Calculated properties

| crystal | space group | case | method | workfunction [eV] |
|---|---|---|---|---|
| Sc2NiIn2Sn4 | Cmmm | (100) surface, 6.3 Å film | PBEsol | 4.14 |
| ScHfCoZn | P4mm, tetragonal | (1 1 0)-oriented surface, film thickness 4.5 Å | r2SCAN+rVV10 | 3.95 |
| YHfSb | P4/nmm, tetragonal | (1 0 0)-oriented surface, film thickness 8.5 Å | r2SCAN | 3.70 |
| MgAg₂TeSe₄ | Imma, orthorhombic | (1 1 0)-oriented surface, film thickness 11.1 Å | HSE06 | 5.18 |